DFT results

| Crystal | Symmetry | Theory | Atomic volume [Å3/atom] |
|---|---|---|---|
| NiPdRh | I4mm, No. 107 | r²SCAN | 13.3 |
| MgSe7Y4 | Cm, No. 8 | r²SCAN+rVV10 | 24.9 |
| Ag2Au9Cu | P4/mmm, No. 123 | r²SCAN | 17.0 |
| BaNiO4Sr | I4mm, No. 107 | r²SCAN+U | 13.9 |
| Dy2OSeF2 | P63/m | r²SCAN | 15.8 |
| O6Rh2Sr3 | R-3c, No. 167 | r²SCAN | 13.4 |
| AgBiO2 | P63/mmc, No. 194 | r²SCAN | 18.4 |
| TlFeP3O9 | P1 | r²SCAN+U | 16.0 |